Calculated properties

SrLaAu2 in No. 123, 197Au nuclear gamma resonance (NGR) spectrum by DFT (r2SCAN) → QS(Au) -0.59 mm/s, V_zz(Au) -5.47 ×10²¹ V/m², EFG asymmetry parameter η at the Au site 0.35